Simulation summary

Q: What does r2SCAN+D3(BJ) give for Al<sub>3</sub>B<sub>5</sub>N<sub>8</sub> (space group P3m1)?
A: The lattice constant a is 2.624 Å, the lattice constant c is 27.00 Å, the density is 2.549 g/cm³, the mean distance to the nearest neighbour is 1.625 Å, the shortest distance from Al to its first shell of neighbours is 1.653 Å and the longest distance from Al to its first shell of neighbours is 2.035 Å.

Q: What does PBE give for Pb<sub>3</sub>ZnSe<sub>4</sub> (space group R-3m)?
A: The lattice constant a is 4.237 Å, the lattice constant c is 41.88 Å, the density is 7.673 g/cm³ and the mean distance to the nearest neighbour is 2.969 Å.

Q: What does PBE give for IrPtO<sub>4</sub> (space group Cmmm) (uniaxial strain ∥ [100]: -2%)?
A: The lattice constant a is 6.306 Å, the lattice constant b is 6.470 Å, the lattice constant c is 3.236 Å, the density is 11.35 g/cm³, the mean distance to the nearest neighbour is 1.978 Å and the shortest distance from O to its first shell of neighbours is 1.971 Å.

Task: estimate the PBE result for Ti<sub>2</sub>TaC<sub>2</sub>Si (space group P6<sub>3</sub>mc).
Answer: lattice constant a 3.093 Å, lattice constant c 17.84 Å, density 7.389 g/cm³, mean distance to the nearest neighbour 2.235 Å, shortest distance from Ti to its first shell of neighbours 2.109 Å and longest distance from Ti to its first shell of neighbours 2.199 Å

Task: estimate the PBE result for MgCuSn (space group F-43m).
Answer: lattice constant a 6.247 Å, density 5.627 g/cm³ and mean distance to the nearest neighbour 2.705 Å
Experimentally, MgCuSn (F-43m) has a = 6.22 Å.

Task: estimate the PBEsol result for In<sub>2</sub>ScAlN<sub>4</sub> (space group R3m) ((0001) biaxial strain, ε = +0.5%).
Answer: lattice constant a 3.179 Å, lattice constant c 30.85 Å, density 6.598 g/cm³, mean distance to the nearest neighbour 2.216 Å, shortest distance from Al to its first shell of neighbours 2.132 Å and longest distance from Al to its first shell of neighbours 2.153 Å

Q: What does PBEsol give for Mn3Fe5 (space group Cmm2) (at 12 GPa)?
A: The lattice constant a is 2.727 Å, the lattice constant b is 3.853 Å, the lattice constant c is 15.59 Å, the density is 9.006 g/cm³, the mean distance to the nearest neighbour is 2.355 Å and the shortest distance from Fe to its first shell of neighbours is 2.360 Å.

Q: What does PBEsol give for CoAgCuAl (space group I-4m2) ((001) biaxial strain, ε = +1%)?
A: The lattice constant a is 3.696 Å, the lattice constant c is 7.662 Å, the density is 8.166 g/cm³, the mean distance to the nearest neighbour is 2.613 Å, the shortest distance from Ag to its first shell of neighbours is 2.613 Å and the longest distance from Ag to its first shell of neighbours is 2.662 Å.

Task: estimate the PBEsol result for Sn<sub>3</sub>GeSi<sub>2</sub>N<sub>8</sub> (space group Pm).
Answer: lattice constant a 8.233 Å, lattice constant b 3.176 Å, lattice constant c 8.263 Å, density 5.272 g/cm³, mean distance to the nearest neighbour 1.843 Å and β of the conventional cell 119.5 °

Task: estimate the PBE result for Zn<sub>3</sub>InAlO<sub>6</sub> (space group R3m) ((0001) biaxial strain, ε = +1%).
Answer: lattice constant a 3.328 Å, lattice constant c 41.55 Å, density 5.425 g/cm³, mean distance to the nearest neighbour 1.977 Å, shortest distance from O to its first shell of neighbours 1.885 Å and longest distance from O to its first shell of neighbours 2.216 Å

Task: estimate the rVV10 result for AlB<sub>2</sub>N<sub>3</sub> (space group R32) (under an applied pressure of 0.5 GPa).
Answer: lattice constant a 4.712 Å, lattice constant c 19.28 Å, density 2.435 g/cm³, mean distance to the nearest neighbour 1.535 Å, shortest distance from N to its first shell of neighbours 1.395 Å and longest distance from N to its first shell of neighbours 1.572 Å

Task: estimate the PBEsol result for Sr<sub>2</sub>InVO<sub>6</sub> (space group Fm-3m).
Answer: lattice constant a 7.952 Å, density 5.772 g/cm³ and mean distance to the nearest neighbour 2.083 Å

Task: estimate the PBE result for Cu<sub>2</sub>GaAlSe<sub>4</sub> (space group I-4).
Answer: lattice constant a 5.657 Å, lattice constant c 11.20 Å, density 5.000 g/cm³ and mean distance to the nearest neighbour 2.437 Å

Q: What does PBEsol give for TiWCN (space group P3m1) (uniaxial strain ∥ [0001]: -2%)?
A: The lattice constant a is 2.897 Å, the lattice constant c is 5.449 Å, the density is 10.81 g/cm³, the mean distance to the nearest neighbour is 2.147 Å, the shortest distance from C to its first shell of neighbours is 2.134 Å and the longest distance from C to its first shell of neighbours is 2.173 Å.

Q: What does PBEsol give for GeSiCSn (space group Pmn21) (-1% uniaxial strain along [001])?
A: The lattice constant a is 3.740 Å, the lattice constant b is 7.423 Å, the lattice constant c is 5.219 Å, the density is 5.306 g/cm³, the mean distance to the nearest neighbour is 2.077 Å and the shortest distance from C to its first shell of neighbours is 1.877 Å.

Task: estimate the PBEsol result for ZrPtCo<sub>2</sub>Si<sub>4</sub> (space group Pm) (under an applied pressure of 8 GPa).
Answer: lattice constant a 4.224 Å, lattice constant b 4.047 Å, lattice constant c 6.109 Å, density 8.218 g/cm³ and mean distance to the nearest neighbour 2.303 Å